DFT results

trigonal Ca2Au2PSb (space group P3m1) by HSE06 -> N(E) within ~0.2 eV of EF 0.060 states/eV per atom, Voigt–Reuss–Hill shear modulus 30.86 GPa, aggregate Young's modulus Y (VRH) 79.08 GPa, elastic stiffness constant C11 145.7 GPa, elastic stiffness constant C12 76.80 GPa, elastic stiffness constant C13 23.21 GPa
tetragonal CaGe2Zn2 (space group I4/mmm), in the unit cell of CaCu2Zn2 by HSE06 -> N(E) within ~0.2 eV of EF 0.236 states/eV per atom
orthorhombic Sn2Si2CGe3 (space group Amm2), under uniaxial strain of -3% in the [001] direction by SCAN (remark: doubtful: the k-mesh, or the interpolation on it, may be too coarse) -> N(E) within ~0.2 eV of EF 0.125 states/eV per atom
tetragonal Ti2ZnSb3 (space group P-4m2) by LDA (VWN) -> N(E) within ~0.2 eV of EF 0.654 states/eV per atom
Y4O (space group Pm-3m) by LDA -> N(E) within ~0.2 eV of EF 1.004 states/eV per atom, Voigt–Reuss–Hill shear modulus 31.23 GPa, aggregate Young's modulus Y (VRH) 81.88 GPa, elastic stiffness constant C11 90.99 GPa, elastic stiffness constant C12 62.83 GPa, elastic stiffness constant C44 52.81 GPa
rhombohedral titanium monofluoride (space group R-3m), biaxial ε∥ = -2%, (0001) plane by r²SCAN -> N(E) within ~0.2 eV of EF 0.319 states/eV per atom, ⟨vF⟩ 1.927 10⁵ m/s
tetragonal Ti5Ni3 (space group P4/mmm), in the unit cell of Ti5Ir3 by PBEsol -> N(E) within ~0.2 eV of EF 1.142 states/eV per atom
orthorhombic ScHf2N (space group Cmmm), in the unit cell of ScTi2N by PBEsol -> N(E) within ~0.2 eV of EF 0.644 states/eV per atom, ⟨vF⟩ 3.963 10⁵ m/s, Drude ħω_p (rms average over x, y and z) 5.051 eV, direction-averaged resistivity scaling figure of merit (ρ0λ) 9.752 10⁻¹⁶ Ω m²
Pt2Si (space group I4/mmm) by BLYP -> N(E) within ~0.2 eV of EF 0.253 states/eV per atom, ⟨vF⟩ 10.75 10⁵ m/s
tetragonal Ag3Al5 (space group P4mm) by r²SCAN -> N(E) within ~0.2 eV of EF 0.257 states/eV per atom
tetragonal TiZrSn2Bi2 (space group P4mm) by HSE06 -> N(E) within ~0.2 eV of EF 0.403 states/eV per atom, Voigt–Reuss–Hill shear modulus 58.98 GPa, aggregate Young's modulus Y (VRH) 144.8 GPa, elastic stiffness constant C11 154.6 GPa, elastic stiffness constant C12 73.43 GPa, elastic stiffness constant C13 41.82 GPa
tetragonal SrMgPdGe2 (space group I-4m2), shear strain of +1.5% between the [100] and [001] directions by mBEEF (remark: doubtful: the cell may not be fully relaxed) -> N(E) within ~0.2 eV of EF 0.331 states/eV per atom, strain energy per atom 4.579 meV per atom, shearing stress 0.704 GPa
rhombohedral Ca2MgGa3 (space group R-3m) by r²SCAN+D3(BJ)-ATM -> N(E) within ~0.2 eV of EF 0.421 states/eV per atom
L12 Ni3Sn (space group Pm-3m), +1.6% uniaxial strain along [001] by HISS -> N(E) within ~0.2 eV of EF 0.295 states/eV per atom, ⟨vF⟩ 3.298 10⁵ m/s, strain energy per atom 1.541 meV per atom, uniaxial stress σ (positive in tension) 2.718 GPa
Ta3Au (space group Cmmm) by HSE06 -> N(E) within ~0.2 eV of EF 0.644 states/eV per atom, ⟨vF⟩ 4.389 10⁵ m/s
tetragonal SrCd4 (space group I4/mmm), in the unit cell of SrIn4 by r²SCAN+rVV10 -> N(E) within ~0.2 eV of EF 0.560 states/eV per atom